Computed values

| Formula | Symmetry | System | Functional | Result |
|---|---|---|---|---|
| Al1 Cu1 Se4 Sn1 | I-4 | (001) biaxial strain, ε = +2% | PET-OMAD-S (machine-learned potential) | lowest optical phonon at the zone centre (negative if imaginary) 65.63 cm⁻¹ |
| Ir1 Na1 S2 | R3m | - | PBEsol | volume 17.9 Å³/atom |